Computed values

tetragonal CrB, (100)-oriented surface, 5.8 Å thick film
functional: DFT-r2SCAN
remark: doubtful
work function: 4.7 eV
observed: CrB (Cmcm): work function 3.03 eV (298 K)

Ca$_3$PtAl$_3$Sn$_2$, (10-10) thin film, approximately 12 Å thick, indexed in the unit cell of the ordered structure
functional: mBEEF
work function: 3.4 eV

SrLa$_4$Pt$_4$, (100) thin film, approximately 10 Å thick, indexed in the unit cell of the ordered structure
functional: HISS
work function: 3.0 eV

Y$_3$IrPd$_2$Al$_3$ (P-62m, no. 189), (10-10)-oriented surface, 18.1 Å thick film
functional: DFT (LDA)
work function: 2.7 eV

Zr$_2$Ni$_7$ (C2/m, no. 12), (001)-oriented surface, 17.9 Å thick film
functional: DFT-PBEsol
work function: 5.0 eV

HfNiSi3 (Cmmm), (010) surface, 10.1 Å film
functional: DFT (LDA)
work function: 5.5 eV

Nb$_4$V$_2$Mo$_3$ (P-3m1, no. 164), (10-10)-oriented surface, 15.5 Å thick film
functional: DFT-PBEsol
work function: 4.0 eV

LaCoPdSb$_2$ (P4/nmm, no. 129), (110)-oriented surface, 4.5 Å thick film
functional: r²SCAN+rVV10
work function: 3.9 eV